crystal  case  functional  remark  result
amorphous In-Ga oxide (In:Ga = 2:1)  O atom (neighbours In at 2.08 Å (which has 5 O), In at 2.11 Å (5 O), In at 2.18 Å (6 O); 2.24 Å from the defect) at an O vacancy (charge +2; the missing O was bonded to 3 In; nearest metals In at 2.2 Å, In at 2.3 Å, In at 2.5 Å, In at 3.4 Å and In at 3.4 Å), 1 eV broadening, energy scale calibrated to ZnO's measured peak  r2SCAN with half a core hole  such values missed their lab check; a learned potential made the glass  onset of the O K-edge absorption (where the cross-section reaches 0.25 Mb) 530.92 eV; centroid of the O K-edge absorption (over 528 to 548 eV) 538.17 eV; peak energy of the O K-edge absorption (1st of 3 peaks) 533.3 eV; peak energy of the O K-edge absorption (2nd of 3 peaks) 536.9 eV; peak energy of the O K-edge absorption (3rd of 3 peaks) 540.6 eV
amorphous 1:1:2 indium-gallium-zinc oxide  O atom (neighbours Zn at 1.96 Å (which has 3 O), Ga at 2.03 Å (3 O), In at 2.13 Å (5 O), Zn at 2.19 Å (4 O); 2.96 Å from the defect) at an O vacancy (charge 0; the missing O was bonded to 2 In, 1 Ga and 1 Zn; nearest metals Ga at 1.6 Å, In at 1.9 Å, Zn at 2.3 Å, In at 2.7 Å and Ga at 3.0 Å), broadened by 1 eV, energy scale aligned to the experimental peak of ZnO  r2SCAN with a full core hole  such values missed their lab check; a learned potential made the glass; includes a lasting rearrangement of the glass  onset of the O K-edge absorption (where the cross-section reaches 0.25 Mb) 531.51 eV; centroid of the O K-edge absorption (over 528 to 548 eV) 538.33 eV; peak energy of the O K-edge absorption (1st of 2 peaks) 532.9 eV; peak energy of the O K-edge absorption (2nd of 2 peaks) 536.5 eV
amorphous In-Ga oxide (In:Ga = 1:5)  O atom (neighbours Ga at 1.82 Å (which has 4 O), Ga at 1.86 Å (5 O), Ga at 2.10 Å (5 O); 2.21 Å from the defect) at an O vacancy (charge +2; the missing O was bonded to 3 Ga; nearest metals Ga at 2.0 Å, Ga at 2.0 Å, Ga at 2.3 Å, Ga at 2.8 Å and Ga at 3.0 Å), 1 eV broadening, energy scale calibrated to ZnO's measured peak  LAK with a full core hole on r2SCAN geometries  such values missed their lab check; a learned potential made the glass  onset of the O K-edge absorption (where the cross-section reaches 0.25 Mb) 531.66 eV; centroid of the O K-edge absorption (over 528 to 548 eV) 539.11 eV; peak energy of the O K-edge absorption (1st of 3 peaks) 534.5 eV; peak energy of the O K-edge absorption (2nd of 3 peaks) 538.8 eV; peak energy of the O K-edge absorption (3rd of 3 peaks) 545.5 eV
amorphous InZnO_x (In/Zn = 1/5)  O atom (of a hydroxyl; neighbours Zn at 1.97 Å (which has 5 O), Zn at 2.05 Å (5 O), Zn at 2.09 Å (5 O); H at 0.969 Å; 0.97 Å from the defect) at interstitial H (charge +1; as a hydroxyl; nearest metals Zn at 2.4 Å, Zn at 2.5 Å, Zn at 2.5 Å, Zn at 2.6 Å and Zn at 2.6 Å), broadened by 1 eV, energy scale aligned to the experimental peak of ZnO  r2SCAN with a full core hole  such values missed their lab check; a learned potential made the glass; includes a lasting rearrangement of the glass  onset of the O K-edge absorption (where the cross-section reaches 0.25 Mb) 533.40 eV; centroid of the O K-edge absorption (over 528 to 548 eV) 539.63 eV; peak energy of the O K-edge absorption (the only peak) 538.7 eV
amorphous GaZnO_x (Ga/Zn = 1/1)  O atom (neighbours Ga at 1.81 Å (which has 4 O), Zn at 1.87 Å (4 O), Zn at 2.07 Å (5 O); 2.63 Å from the defect) at an O vacancy (charge +2; the missing O was bonded to 2 Ga and 2 Zn; nearest metals Ga at 2.2 Å, Zn at 2.4 Å, Zn at 2.5 Å, Ga at 2.6 Å and Ga at 3.2 Å), broadened by 1 eV, energy scale aligned to the experimental peak of ZnO  r2SCAN with half a core hole  such values missed their lab check; a learned potential made the glass  onset of the O K-edge absorption (where the cross-section reaches 0.25 Mb) 531.59 eV; centroid of the O K-edge absorption (over 528 to 548 eV) 538.91 eV; peak energy of the O K-edge absorption (1st of 3 peaks) 536.6 eV; peak energy of the O K-edge absorption (2nd of 3 peaks) 541.4 eV; peak energy of the O K-edge absorption (3rd of 3 peaks) 545.7 eV
amorphous 10:1:1 indium-gallium-zinc oxide  O atom (neighbours In at 2.13 Å (which has 5 O), In at 2.14 Å (5 O), In at 2.29 Å (5 O), In at 2.29 Å (5 O); 2.79 Å from the defect) at an O vacancy (charge +2; the missing O was bonded to 3 In and 1 Zn; nearest metals In at 2.0 Å, Zn at 2.2 Å, In at 2.2 Å, In at 2.9 Å and Zn at 3.1 Å), broadened by 1 eV, energy scale aligned to the experimental peak of ZnO  r2SCAN with a full core hole  such values missed their lab check; a learned potential made the glass; includes a lasting rearrangement of the glass  onset of the O K-edge absorption (where the cross-section reaches 0.25 Mb) 531.69 eV; centroid of the O K-edge absorption (over 528 to 548 eV) 538.13 eV; peak energy of the O K-edge absorption (1st of 2 peaks) 533.2 eV; peak energy of the O K-edge absorption (2nd of 2 peaks) 536.6 eV
Ga₂O₃ with an amorphous structure  O atom (neighbours Ga at 1.84 Å (which has 4 O), Ga at 1.92 Å (4 O), Ga at 1.95 Å (4 O)), quenched configuration 7, free of defects, after an energy-lowering rearrangement, broadening width 1 eV, measured ZnO peak used as the energy calibration standard  r2SCAN with half a core hole  such values missed their lab check; a learned potential made the glass  onset of the O K-edge absorption (where the cross-section reaches 0.25 Mb) 533.17 eV; centroid of the O K-edge absorption (over 528 to 548 eV) 539.29 eV; peak energy of the O K-edge absorption (1st of 3 peaks) 535.3 eV; peak energy of the O K-edge absorption (2nd of 3 peaks) 542.1 eV; peak energy of the O K-edge absorption (3rd of 3 peaks) 545.7 eV
low-density a-InGaZnO₄ model with ρ = 5.24 g·cm⁻³  O atom (neighbours Zn at 1.92 Å (which has 4 O), In at 2.07 Å (4 O), In at 2.12 Å (4 O); 1.87 Å from the defect) at an O vacancy (charge +2; the missing O was bonded to 1 In, 1 Ga and 1 Zn; nearest metals Zn at 1.8 Å, In at 2.3 Å, Ga at 2.5 Å, Ga at 3.5 Å and In at 4.0 Å), broadened by 1 eV, energy scale aligned to the experimental peak of ZnO  r2SCAN with half a core hole  such values missed their lab check; a learned potential made the glass; includes a lasting rearrangement of the glass  onset of the O K-edge absorption (where the cross-section reaches 0.25 Mb) 531.48 eV; centroid of the O K-edge absorption (over 528 to 548 eV) 538.40 eV; peak energy of the O K-edge absorption (1st of 2 peaks) 534.2 eV; peak energy of the O K-edge absorption (2nd of 2 peaks) 545.7 eV
amorphous In-Ga-Zn oxide (In:Ga:Zn = 3:1:2)  O atom (neighbours Ga at 1.87 Å (which has 4 O), Ga at 1.88 Å (4 O), Ga at 1.89 Å (4 O)), defect-free, quenched sample 7, 1 eV broadening, energy scale calibrated to ZnO's measured peak  r2SCAN with a full core hole  such values missed their lab check; a learned potential made the glass  onset of the O K-edge absorption (where the cross-section reaches 0.25 Mb) 533.05 eV; centroid of the O K-edge absorption (over 528 to 548 eV) 538.71 eV; peak energy of the O K-edge absorption (1st of 4 peaks) 535.2 eV; peak energy of the O K-edge absorption (2nd of 4 peaks) 538.2 eV; peak energy of the O K-edge absorption (3rd of 4 peaks) 539.7 eV; peak energy of the O K-edge absorption (4th of 4 peaks) 546.7 eV
amorphous 2:1:3 indium-gallium-zinc oxide  O atom (of a hydroxyl; neighbours In at 2.15 Å (which has 6 O), In at 2.17 Å (5 O), In at 2.40 Å (6 O); H at 0.994 Å; 0.99 Å from the defect) at interstitial H (charge +1; as a hydroxyl; nearest metals In at 2.6 Å, Ga at 2.6 Å, In at 2.7 Å, In at 3.1 Å and In at 3.2 Å), broadened by 1 eV, energy scale aligned to the experimental peak of ZnO  LAK with a full core hole on r2SCAN geometries  such values missed their lab check; a learned potential made the glass; includes a lasting rearrangement of the glass  onset of the O K-edge absorption (where the cross-section reaches 0.25 Mb) 533.41 eV; centroid of the O K-edge absorption (over 528 to 548 eV) 539.60 eV; peak energy of the O K-edge absorption (1st of 3 peaks) 534.7 eV; peak energy of the O K-edge absorption (2nd of 3 peaks) 536.4 eV; peak energy of the O K-edge absorption (3rd of 3 peaks) 539.2 eV
amorphous 2:3:1 indium-gallium-zinc oxide  O atom (neighbours Ga at 1.82 Å (which has 4 O), Zn at 1.94 Å (4 O), In at 2.13 Å (5 O)), pristine, quenched model 5, 1 eV broadening, energies calibrated against the measured ZnO peak  r2SCAN with a full core hole  such values missed their lab check; a learned potential made the glass  onset of the O K-edge absorption (where the cross-section reaches 0.25 Mb) 532.14 eV; centroid of the O K-edge absorption (over 528 to 548 eV) 538.46 eV; peak energy of the O K-edge absorption (1st of 2 peaks) 533.5 eV; peak energy of the O K-edge absorption (2nd of 2 peaks) 536.8 eV
amorphous GaZnO_x (Ga/Zn = 2/1)  O atom (neighbours Ga at 1.90 Å (which has 4 O), Ga at 1.91 Å (4 O), Ga at 1.92 Å (4 O)), pristine, quenched model 7, 1 eV broadening, energies calibrated against the measured ZnO peak  r2SCAN with a full core hole  such values missed their lab check; a learned potential made the glass  onset of the O K-edge absorption (where the cross-section reaches 0.25 Mb) 533.16 eV; centroid of the O K-edge absorption (over 528 to 548 eV) 538.43 eV; peak energy of the O K-edge absorption (the only peak) 534.7 eV
amorphous In-Ga-Zn oxide (In:Ga:Zn = 2:1:1)  O atom (neighbours In at 2.04 Å (which has 4 O), In at 2.16 Å (5 O), In at 2.17 Å (6 O)), defect-free, quenched sample 7, 1 eV broadening, energy scale calibrated to ZnO's measured peak  r2SCAN with half a core hole  such values missed their lab check; a learned potential made the glass  onset of the O K-edge absorption (where the cross-section reaches 0.25 Mb) 530.86 eV; centroid of the O K-edge absorption (over 528 to 548 eV) 538.24 eV; peak energy of the O K-edge absorption (1st of 4 peaks) 533.9 eV; peak energy of the O K-edge absorption (2nd of 4 peaks) 536.6 eV; peak energy of the O K-edge absorption (3rd of 4 peaks) 539.4 eV; peak energy of the O K-edge absorption (4th of 4 peaks) 544.5 eV
amorphous 3:1:1 indium-gallium-zinc oxide  O atom (neighbours Zn at 1.99 Å (which has 4 O), In at 2.15 Å (5 O), In at 2.15 Å (5 O), In at 2.17 Å (6 O); 2.56 Å from the defect) at an O vacancy (charge 0; the missing O was bonded to 4 In; nearest metals In at 1.8 Å, In at 2.1 Å, In at 2.4 Å, In at 2.6 Å and In at 3.8 Å), broadened by 1 eV, energy scale aligned to the experimental peak of ZnO  r2SCAN with half a core hole  such values missed their lab check; a learned potential made the glass  onset of the O K-edge absorption (where the cross-section reaches 0.25 Mb) 531.10 eV; centroid of the O K-edge absorption (over 528 to 548 eV) 538.53 eV; peak energy of the O K-edge absorption (1st of 2 peaks) 533.8 eV; peak energy of the O K-edge absorption (2nd of 2 peaks) 537.7 eV
amorphous Ga-Zn oxide (Ga:Zn = 5:1)  O atom (neighbours Ga at 1.89 Å (which has 6 O), Ga at 1.89 Å (4 O), Ga at 1.94 Å (4 O)), defect-free, quenched sample 6, 1 eV broadening, energy scale calibrated to ZnO's measured peak  r2SCAN with half a core hole  such values missed their lab check; a learned potential made the glass  onset of the O K-edge absorption (where the cross-section reaches 0.25 Mb) 532.42 eV; centroid of the O K-edge absorption (over 528 to 548 eV) 539.34 eV; peak energy of the O K-edge absorption (1st of 4 peaks) 535.6 eV; peak energy of the O K-edge absorption (2nd of 4 peaks) 537.1 eV; peak energy of the O K-edge absorption (3rd of 4 peaks) 542.9 eV; peak energy of the O K-edge absorption (4th of 4 peaks) 546.6 eV
amorphous In-Ga-Zn oxide (In:Ga:Zn = 3:2:1)  O atom (neighbours Ga at 1.91 Å (which has 4 O), Zn at 2.02 Å (4 O), In at 2.16 Å (6 O), In at 2.37 Å (6 O)), defect-free, quenched sample 7, 1 eV broadening, energy scale calibrated to ZnO's measured peak  r2SCAN with half a core hole  such values missed their lab check; a learned potential made the glass  onset of the O K-edge absorption (where the cross-section reaches 0.25 Mb) 531.95 eV; centroid of the O K-edge absorption (over 528 to 548 eV) 538.66 eV; peak energy of the O K-edge absorption (1st of 3 peaks) 534.0 eV; peak energy of the O K-edge absorption (2nd of 3 peaks) 536.6 eV; peak energy of the O K-edge absorption (3rd of 3 peaks) 541.7 eV